When Pa₂O₅ (space group C2/c) is calculated with GGA-PBE, the volume per atom is 16.1 Å3/atom.

We ran r²SCAN on Sc₃AgO (space group Pm3̄m) and found that its net magnetization is 0.00 Bohr magnetons per atom.

We ran the learned potential PET-MAD (on structures that it relaxed and DFT didn't) on pyrochlore La₂Ti₂O₇ (space group Fd3̄m) (ion: O, by: vacancy) and found that its E_m for O vacancy migration (ML potential) is 0.37 eV and its O vacancy migration barrier for 3D diffusion (machine-learning potential) is 0.37 eV.

When GaAs, doped with 10^20.7 cm⁻³ Zn, grown at 900 °C with anion share 0.9 is calculated with VASP (PBEsol) (remark: in holes, at the solubility limit), the common logarithm of the doping limit per cubic centimetre is 20.81.

We ran our DFT code (r2SCAN) on beryllium-doped GaN with a dopant concentration of 10^16.5 cm⁻³, annealed at 800 °C after growth at 1400 °C, an anion share of 1 and a hydrogen partial pressure of 10^0 bar (remark: hydrogen from H2 or its compound with the anion, whichever gives it the lower chemical potential) and found that its E_F (T = 300 K) is 0.230 eV and its acceptor ionization energy is 0.218 eV.

When TiN (B₁) under conditions of nitrogen richness 0.98 is calculated with VASP (PBEsol), the {100} facet exposure percentage is 96.6 %, the Φ_avg is 3.25 eV and the mean surface stress ⟨f⟩ is 4.23 N/m.

When C: diamond with 1 Si added and 2 C removed, structure ed5408 is calculated with our DFT code (PBEsol), the energy change from the start is -4.94 eV.

We ran VASP (PBE) on the neutral OV center in 3C-SiC with Ge at the cap site and C at the back site under (−2, −2, +2)% strain and found that its zero-field splitting parameter D is 2331 MHz, its E (ZFS) is 390 MHz, its C-13 Fermi contact constant A_FC at C1 is 45.1 MHz and its carbon-13 dipolar hyperfine constant b at the C1 site is 28.0 MHz.

When TiCoCuSn (space group F4̄3m) is calculated with r²SCAN, the bulk modulus B_0 is 151 GPa.

When a (100)-oriented NaCl-type BaTe surface is calculated with HSE06, with the vacuum from r2SCAN+rVV10, the IP_HSE06 is 4.79 eV and the E_vac − E_C (HSE06) is 2.49 eV. When BaTe (cubic, Fm-3m) is measured, the ionisation energy is 4.8 eV (298 K, photoelectric threshold) and the electron affinity is 1.43 eV (298 K).

When PbGeS₃ (space group P2₁/c) is calculated with HSE06, the calculated energy band gap is 2.70 eV. In the lab, it shows a band gap of 2.4 eV (monoclinic).

When a (100)-oriented Be₄P₆N₁₂S surface (space group I4̄3m) is calculated with r²SCAN, the specific surface energy is 2.72 J/m2.

When Ba4Al5 (space group P63/mmc) is calculated with GGA-PBEsol, the D_calc is 4.14 g/cm3 and the DOS(E_F) is 0.75 per eV per atom. Experiment gives it a density of 3.88 g/cm³ (single crystal, measured density).

When Y₂Sn (space group P6₃/mmc) is calculated with r²SCAN, the max. atomic moment is 0.61 μ_B, the magnetic polarization J is 0.24 T, the absolute value of the spin polarization at E_F is 17 % and the energy gain of the FM state over the most stable alternative spin configuration is 27 meV per magnetic atom.

We ran r2SCAN+rVV10 on a (0001)-oriented TlGeCl₇ surface (space group P3̄) and found that its ionization energy (IE) calculated with a semilocal XC functional is 8.32 eV and its semilocal EA is 5.42 eV.

We ran r²SCAN on Sc₂Ir₅BeB₂ (space group P4/mbm) and found that its formation energy from the elements is -0.89 eV atom⁻¹.

We ran r²SCAN on Mn₂Co₂NiSb₂ (space group P4̄m2) and found that its D_calc is 8.40 g/cm3, its signed distance to the hull of all other phases (positive above) is 51 meV/atom, its cohesive energy is 3.87 eV atom⁻¹ and its DOS(E_F) is 0.33 per eV per atom.

We ran our DFT code (r2SCAN, Freysoldt) on 10^19.5 cm⁻³ Si in AlGaN with 28% Al, grown at 1050 °C and Δμ(N) = −1 eV and found that its log10 of the free electron concentration in cm⁻³ is 19.50, its log10 of the total cation vacancy concentration (free and bound) in cm⁻³ is 16.84 and its donor supersaturation is 0.343 eV.

When Al Σ11(113) with Cu is calculated with our DFT code (PBE), the grain boundary energy is 0.261 J/m2, the work of separation per unit area is 1.67 J/m2, the energy of segregation of the least tightly bound solute is 0.066 eV and the grain boundary expansion is 0.513 Å.

When Na₂GeS₃ (space group Cmc2₁) is calculated with HSE06, the calculated E_g (direct) is 3.67 eV.

We ran r2SCAN+rVV10 on Ca2SiB2O7 (space group P-421m) and found that its calculated E_g (direct) is 6.76 eV.

We ran r²SCAN on NdPtSb (space group P6₃/mmc) and found that its D_calc is 10.40 g/cm3 and its DOS(E_F) is 0.349 per eV per atom.

When SnO with dopant densities of 10^19.56 cm⁻³ for Na and 10^19.4 cm⁻³ for Pb after growth at 300 °C with anion share 1 is calculated with our DFT code (r2SCAN) (remark: an upper limit), the base-10 logarithm of the compensating charge per cubic centimeter is 12.

When PrPO₄ (space group P2₁/c) is calculated with r2SCAN, with faces that a learned potential relaxed and DFT didn't, the E_form of a 5 nm particle from MLFF-relaxed slabs not re-relaxed in DFT is -3.143 eV atom⁻¹.

We ran r2SCAN+rVV10 on chalcopyrite CuAlSe₂ and found that its formation energy from the elements is -0.74 eV atom⁻¹.

We ran our DFT code (r2SCAN) on 4H-SiC, doped with 10^17.5 cm⁻³ Al and 10^17.2 cm⁻³ Sn, grown at 1700 °C with anion share 1 and found that its common logarithm of the number of holes per cubic centimeter is 17.09, its log₁₀(solubility/cm⁻³) is 20.18 and its dopant supersaturation is 0.318 eV.

We ran GGA-PBE on BaCa2Mg3Si3 (space group P4/nmm) and found that its net magnetization is 0.00 Bohr magnetons per atom.

We ran HSE06 on B4O5Cl2 (space group C2) and found that its calculated E_g (direct) is 7.19 eV.

We ran HSE06 on ZnBe2O3 (space group Cmc21) and found that its bulk modulus calculated with the HSE06 hybrid functional is 196 GPa, its shear modulus (HSE06) is 111 GPa and its HSE06 Young's modulus is 281 GPa.

We ran HSE06 on KSO₃Cl (space group P2₁/m) and found that its calculated energy band gap is 6.21 eV.

When HfO2: the (−111) surface of monoclinic HfO2 with 5 F and 1 H added, and 2 O removed, structure 79d062 is calculated with our DFT code (PBEsol), the energy change from the start is -0.29 eV.

When Lu₄In₂Se₇ (space group Cmmm) is calculated with r2SCAN+rVV10, the calculated E_g (direct) is 0.55 eV.